Calculated properties

* VC in Fm$\bar{3}$m, [100] tensile deformation with full transverse and shear relaxation: r2SCAN (remark: not checked against measurements; approximate; only a few wavevectors were tested) critical true stress σ$_{c}$ (phonon instability occurs first) 22.5 GPa, tensile engineering strain at first instability 4.9 %
* SrF$_{2}$ in Fm$\bar{3}$m, fluorite phase, (001)[100] shear deformation with the remaining strain components free to relax: r2SCAN (remark: not checked against measurements; approximate; only a few wavevectors were tested) critical true stress σ$_{c}$ (phonon instability occurs first) 8.23 GPa, engineering shear strain at the onset of instability 26.2 %